DFT results

[r2SCAN] NbTaZr (P3m1, trigonal), biaxial ε∥ = -1.2%, (0001) plane: reflectance (589 nm) = 57.95 %, n at 589 nm = 2.037, absorption index k at 589 nm = 3.187, n at 193 nm = 1.036, absorption index k at 193 nm = 2.804
[r2SCAN] Ga₃Co₂Ni (P4/mmm, tetragonal): reflectance (589 nm) = 48.78 %, n at 589 nm = 2.535, absorption index k at 589 nm = 2.702, n at 193 nm = 2.376, absorption index k at 193 nm = 3.065
[r2SCAN] Lu2IrCo (P4/mmm): reflectance (589 nm) = 47.63 %, n at 589 nm = 2.939, absorption index k at 589 nm = 2.633, n at 193 nm = 1.689, absorption index k at 193 nm = 2.199
[PBEsol] MgP₄O₈ (P1̄, triclinic): reflectance (589 nm) = 15.25 %, n at 589 nm = 2.280, absorption index k at 589 nm = 0.054, n at 193 nm = 1.949, absorption index k at 193 nm = 0.798